Computed values

DFT-r2SCAN predicts that orthorhombic Ta3HfSe5O3 [Pmm2] has a DOS within ~0.4 eV of EF of 0.256 states/eV per atom.
DFT-PBEsol predicts that tetragonal ZrVTe8 (zirconium vanadium telluride) [P422] has a DOS within ~0.4 eV of EF of 0.369 states/eV per atom, a spin polarisation near the Fermi level of 8.30 % and a largest local spin magnetic moment μ_spin of 0.603 μ_B.
SCAN predicts that Li4AgCuBi2 [R3m] has a DOS within ~0.4 eV of EF of 0.063 states/eV per atom.
DFT (LDA) gives Si_{Al} (site 2 of 3) in hexagonal MoAl5 intermetallic [P6322] (1 of 30 replaced) a DOS within ~0.4 eV of EF of 0.215 states/eV per atom.
DFT-PBE predicts that HfWO4 [Pc] (remark: doubtful: the average over energy may be far from the value at the Fermi level itself, and can even change the other way) has a DOS within ~0.4 eV of EF of 0.364 states/eV per atom.
DFT-PBEsol gives Cu substituting for Ir in LaIr2 [Fd-3m] (25% Cu) a DOS within ~0.4 eV of EF of 0.701 states/eV per atom.
DFT-PBEsol gives a neutral Zr-on-Ti antisite in ZrTi3N4 [Pm-3m] (32-atom cell) a DOS within ~0.4 eV of EF of 0.386 states/eV per atom.
DFT-r2SCAN predicts that a vanadium atom occupying a Mo lattice site (site 1 of 3) in orthorhombic Mo5B6 (molybdenum boride) [Cmmm] (dopant: V, 10%) has a DOS within ~0.4 eV of EF of 0.375 states/eV per atom.
PBE+D3(BJ) gives Ti_{La} in 2H-LaBr2 (1 of 8 replaced) a DOS within ~0.4 eV of EF of 0.570 states/eV per atom, a spin polarisation near the Fermi level of -10.40 %, a net spin magnetization integrated over the cell of 1.963 μ_B and a largest local spin magnetic moment μ_spin of 1.401 μ_B.
r²SCAN+rVV10 predicts that tetragonal Fe3Co intermetallic [P4/mmm] has a DOS within ~0.4 eV of EF of 0.441 states/eV per atom, a spin polarisation near the Fermi level of -39.29 % and a largest local spin magnetic moment μ_spin of 2.808 μ_B.
DFT (LDA) gives Pb substituting for Ta (site 1 of 2) in Hf2Ta3NbC6 [P2/m] (1 in 6) a DOS within ~0.4 eV of EF of 0.273 states/eV per atom.
DFT-PBEsol gives Co_{Al}⁰ (site 1 of 3) in tetragonal Al3FeCo2Ni2 intermetallic [I4mm] (periodic cell with 32 atoms) a DOS within ~0.4 eV of EF of 0.704 states/eV per atom, a spin polarisation near the Fermi level of -31.71 %, a net spin magnetization integrated over the cell of 21.38 μ_B and a largest local spin magnetic moment μ_spin of 2.729 μ_B.
DFT-r2SCAN gives rhombohedral Hf4WC5 (hafnium tungsten carbide) [R-3m] a DOS within ~0.4 eV of EF of 0.188 states/eV per atom.
DFT-PBEsol gives hexagonal AcN (actinium nitride) [P63mc] a DOS within ~0.4 eV of EF of 0.103 states/eV per atom.
DFT (LDA) gives In substituting for Sn in α-SnO [P4/nmm] (1 in 16) a DOS within ~0.4 eV of EF of 0.096 states/eV per atom.
PBE+D3(BJ) gives Fe_{V} in hexagonal MoVS4 (molybdenum vanadium sulfide) [P-6m2] (1 of 4 replaced) a DOS within ~0.4 eV of EF of 0.159 states/eV per atom, a largest local spin magnetic moment μ_spin of 0.000 μ_B and a spin polarisation near the Fermi level of -3.72 %.